Calculated properties

Task: estimate the PBEsol result for Fe3Co3PtNi5 in Pm.
Answer: d_min(Co–first shell) 2.390 angstrom and distance from Co to its farthest first-shell neighbor 2.640 angstrom

Q: What does r2SCAN give for CoNiAu2Sn4 in C2/m?
A: The d_min(Co–first shell) is 2.591 angstrom and the distance from Co to its farthest first-shell neighbor is 2.663 angstrom.

Q: What does PBE give for RuCo5 in P2/m?
A: The d_min(Co–first shell) is 2.464 angstrom and the distance from Co to its farthest first-shell neighbor is 2.573 angstrom.

Q: What does PBE give for Fe8Co5Ni3 in P2/m?
A: The d_min(Co–first shell) is 2.446 angstrom and the distance from Co to its farthest first-shell neighbor is 3.069 angstrom.

Q: What does PBEsol give for Co3Ni2Si10 in C2/m?
A: The d_min(Co–first shell) is 2.290 angstrom and the distance from Co to its farthest first-shell neighbor is 2.305 angstrom.

Q: What does PBEsol give for Co3Pd in C2/m?
A: The d_min(Co–first shell) is 2.396 angstrom and the distance from Co to its farthest first-shell neighbor is 2.707 angstrom.

Task: estimate the PBEsol result for Ru3Co in P-6m2 (-1% biaxial strain in the (0001) plane) (remark: doubtful).
Answer: d_min(Co–first shell) 2.521 angstrom and ε⊥ (normal to the (0001) plane) 0.039 %

Task: estimate the PBEsol result for Fe5CoNi2B8 in Pm.
Answer: d_min(Co–first shell) 2.087 angstrom and distance from Co to its farthest first-shell neighbor 2.123 angstrom

Task: estimate the LDA result for FeCo2NiB4 in Pm.
Answer: d_min(Co–first shell) 2.017 angstrom and distance from Co to its farthest first-shell neighbor 2.127 angstrom

Task: estimate the PBE result for Li2MnCoAs2 in P-4m2 (-2.4% biaxial strain in the (001) plane) (remark: doubtful).
Answer: d_min(Co–first shell) 2.407 angstrom and ε⊥ (normal to the (001) plane) 1.827 %

Q: What does PBEsol give for Co3Pt2Ni3 in Pm?
A: The d_min(Co–first shell) is 2.413 angstrom and the distance from Co to its farthest first-shell neighbor is 2.651 angstrom.

Task: estimate the PBEsol result for CoPt2Ni in Cm.
Answer: d_min(Co–first shell) 2.566 angstrom and distance from Co to its farthest first-shell neighbor 2.770 angstrom